With r²SCAN, we obtain for the (131) surface of HfTa2Si6 (C222) a surface energy γ of 2.06 J m-2. With r²SCAN, we obtain for D03 Co3Fe(110) surface a surface energy γ of 2.45 J m-2. With r²SCAN, we obtain for SnHf3O8(1-12) surface (P-1) a surface energy γ of 1.37 J m-2. Calculations on ZrGeTe3(103) surface (Pnma) with r²SCAN yield a surface energy γ of 0.07 J m-2. With r²SCAN, we obtain for the (10-10) surface of Cr2Mn3Ga (P-3m1) a surface energy γ of 1.69 J m-2. With r2SCAN+rVV10, we obtain for GaCoFe3(10-17) surface (R-3m) a surface energy γ of 2.45 J m-2. With r²SCAN, we obtain for the (021) surface of Zr2Ti3Ge4 (Pnma) a surface energy γ of 1.95 J m-2. With r²SCAN, we obtain for Mo3RbS3(11-20) surface (P63/m) a surface energy γ of 0.27 J m-2. Calculations on the (110) surface of CaSiO3 (Imma) with r²SCAN yield a surface energy γ of 1.12 J m-2. With r²SCAN, we obtain for AgPdSc2(001) surface (P4/mmm) a surface energy γ of 1.33 J m-2. With r2SCAN+rVV10, we obtain for ordered Mg0.75Hg0.25Te(110) surface (P-43m) a surface energy γ of 0.41 J m-2. Calculations on the (100) surface of TmCuS2 (Pnma) with r²SCAN yield a surface energy γ of 0.67 J m-2. With r²SCAN, we obtain for the (110) surface plane of Cu2MgSnSe4 (copper magnesium tin selenide) (Pmn21) a surface energy γ of 0.30 J m-2. With r2SCAN+rVV10, we obtain for CdSr3O(110) surface (P4/mmm) a surface energy γ of 0.63 J m-2. With r²SCAN, we obtain for the (100) surface of Li4Ag4In (I4/mmm) a surface energy γ of 0.72 J m-2. Calculations on the (310) surface of RbPt4Ga4 (I4/m) with r²SCAN yield a surface energy γ of 0.58 J m-2. With r²SCAN, we obtain for Ru3Ta(10-10) surface (P-6m2) a surface energy γ of 2.54 J m-2. Calculations on the (023) surface plane of HgIBr (mercuric bromoiodide) (Cmc21) with r2SCAN+rVV10 yield a surface energy γ of 0.23 J m-2. With r²SCAN, we obtain for Pd6P(11-2) surface (P21/c) a surface energy γ of 1.50 J m-2. Calculations on GaCo4Fe7(100) surface (Cmmm) with r²SCAN yield a surface energy γ of 2.34 J m-2. With r²SCAN, we obtain for BeCoTa4(210) surface (P4/mcc) (without spin polarization) a surface energy γ of 2.95 J m-2. With r2SCAN+rVV10, we obtain for the (001) surface of PbLa5Te4 (I4/m) a surface energy γ of 0.63 J m-2. With r²SCAN, we obtain for C15 Pd2Sr(211) surface a surface energy γ of 1.09 J m-2. Calculations on BiInB2O6(10-1) surface (C2) with r²SCAN (remark: perhaps lowered by a distortion) yield a surface energy γ of 0.69 J m-2. With r²SCAN, we obtain for ZnCu2Y2(011) surface (Immm) a surface energy γ of 1.16 J m-2. With r²SCAN, we obtain for β-moly disilicide(11-20) surface (P6222) a surface energy γ of 2.18 J m-2. With RPBE, we obtain for Bi5Sn2In5(10-1) surface (C2/m) a surface energy γ of 0.17 J m-2. With r2SCAN+rVV10, we obtain for ordered GeSe0.25S0.75(001) surface (P-1) a surface energy γ of 0.25 J m-2. With r²SCAN, we obtain for Ra2PbAs2O8(11-20) surface (R-3m) a surface energy γ of 0.59 J m-2. With r²SCAN, we obtain for half-Heusler RhScTe(100) surface a surface energy γ of 1.17 J m-2. Calculations on the (-113) surface of W11Al4 (P-1) with r²SCAN yield a surface energy γ of 2.79 J m-2. Calculations on the (11-1) surface of ruarsite (RuAsS) (P21/c) with r²SCAN (remark: may be polar) yield a surface energy γ of 1.42 J m-2.